DFT results

| compound | symmetry | case | measured | method | remark | result |
|---|---|---|---|---|---|---|
| AlGa3O6 | Pm | - | - | MACE-MPA-0+D3(BJ) (machine-learned potential) | - | Al2O3–Ga2O3 mixing energy (R3m endmembers as reference) 42.81 meV atom⁻¹ |
| LaNiBN (001) surface | P4/nmm | thickness t = 14.9 Å | - | GGA-PBEsol | - | surface energy σ 1.00 J/m² |
| Mg5HgSTe2Se3 | Cm | - | - | GGA-PBEsol | - | hole effective mass (harmonic mean over directions) 0.451 mₑ; Mg5HgSTe5–Mg5HgSSe5 mixing energy (Cm endmembers as reference) 20.55 meV atom⁻¹ |
| rock-salt ZnO | Fm-3m | (110) surface, 6.1 Å film | - | BLYP+D3 | - | surface energy σ 1.98 J/m² |
| Pb3S2Se (110) surface | I4/mmm | thickness t = 11.9 Å | - | LAK | - | conduction band minimum below the vacuum level 2.80 eV |
| SrCo2As2 | I4/mmm | - | - | AM05 | - | DOS within ~0.2 eV of E_F 0.739 states/eV per atom; spin polarization around the Fermi energy 24.05 %; largest local magnetic moment (spin contribution) 0.457 Bohr magnetons |
| Mo4SSe7 | Cm | ultrathin sheet, 1-layer | - | r2SCAN+D3(BJ) | doubtful | conduction band minimum below the vacuum level 3.94 eV |
| VO2 | - | (100)-oriented film, with a thickness of about 9 Å | - | GGA-PBE | - | unit-cell parameter a 2.842 Å; cell length b 4.584 Å; average nearest-neighbor distance 1.843 Å; geometric thickness (center to center of the outermost atoms) 8.852 Å |
| Ag7In3 | P3m1 | Sn substituting for In (site 3 of 3), 16.7% Sn doping | - | GGA-PBE | - | DOS within ~0.4 eV of E_F 0.320 states/eV per atom |
| W3Ag | Pm-3m | - | - | WC | - | DOS within ~0.2 eV of E_F 0.555 states/eV per atom; mean magnitude of the group velocity on the Fermi surface 6.337 10⁵ m/s |
| BiSeI | Pnma | - | - | GLLB-SC | - | average electron effective mass 0.36 mₑ |
| Zn6SSe5 | P3m1 | neutral Se vacancy (site 2 of 5), vs. pure elements, 36 atoms/cell | - | GGA-PBEsol | - | defect formation enthalpy ΔH_f 3.55 eV |
| HfTi2SiO8 | Pm | F substituting for O (site 8 of 8), 6.25% F | - | GGA-PBEsol | - | computed maximum bandgap in the neighbourhood of the Fermi energy 1.965 eV; computed electronic gap between occupied and empty levels 0.000 eV |
| alpha-quartz GeO2 | P3221 | (0001) surface, 9.6 Å film | - | rigid-ion Morse (force field) | - | surface energy σ 1.22 J/m² |
| rhombohedral Sb (0001) surface | R-3m | thickness t = 14.7 Å | Sb (R-3m): work function = 4.7 eV | GGA-PBEsol | - | E_vac − E_F 4.26 eV |
| Heusler MnNi2Ge (110) surface | - | thickness t = 4.1 Å | - | GGA-PBE | - | DOS within ~0.2 eV of E_F 0.689 states/eV per atom; spin polarization around the Fermi energy -8.54 %; largest local magnetic moment (spin contribution) 3.792 Bohr magnetons |